First-principles data

formula  symmetry  method  result
orthorhombic Ag2 Be1 O4 Si1  Pca21  r²SCAN  shortest Be–O bond length 1.62 angstrom; shortest Si–O bond length 1.63 angstrom; shortest Ag–O bond length 2.35 angstrom
Y12Si5S28  P1  r²SCAN  shortest Si–S bond length 2.10 angstrom; shortest Y–S bond length 2.66 angstrom
Pd8Bi2Sb  C2/m  r²SCAN  shortest Pd–Sb bond length 2.68 angstrom; shortest Pd–Bi bond length 2.75 angstrom
triclinic C20H16ClNO  P-1  r2SCAN+rVV10  shortest H–N bond length 1.01 angstrom; shortest C–H bond length 1.08 angstrom; shortest C–O bond length 1.22 angstrom; shortest C–N bond length 1.37 angstrom; distance between nearest carbon atoms 1.38 angstrom; shortest C–Cl bond length 1.74 angstrom
trigonal ordered Ba0.5Sr0.5AuGa  P-3m1  r²SCAN  shortest Au–Ga bond length 2.63 angstrom; shortest Sr–Au bond length 3.35 angstrom; shortest Ba–Ga bond length 3.54 angstrom
TaRuRhAl  F-43m  r²SCAN  shortest Ru–Al bond length 2.67 angstrom; shortest Ta–Rh bond length 2.67 angstrom; shortest Ta–Ru bond length 2.67 angstrom
monoclinic Au2 Mg1 Sr2  C2/m  r²SCAN  shortest Mg–Au bond length 2.75 angstrom; shortest Sr–Au bond length 3.23 angstrom
triclinic B1 Li1 Se3  P-1  r²SCAN  shortest B–Se bond length 1.92 angstrom; shortest Li–Se bond length 2.64 angstrom
tetragonal Fe1 Mg1 Pt2  P4/mmm  r²SCAN  shortest Fe–Pt bond length 2.63 angstrom; shortest Mg–Pt bond length 2.79 angstrom
Gd2Sc2BI5  C2/m  r2SCAN+rVV10  shortest Sc–B bond length 2.34 angstrom; shortest Gd–B bond length 2.63 angstrom; shortest Sc–I bond length 2.97 angstrom; shortest Gd–I bond length 3.12 angstrom
hexagonal Al1 C1 O1 Y1  P63mc  r²SCAN  shortest Al–O bond length 1.80 angstrom; shortest Al–C bond length 2.12 angstrom; shortest Y–O bond length 2.28 angstrom
cubic Al1 Cu1 Pt1 Sc1  F-43m  r²SCAN  shortest Pt–Al bond length 2.71 angstrom; shortest Sc–Cu bond length 2.71 angstrom; shortest Sc–Pt bond length 2.71 angstrom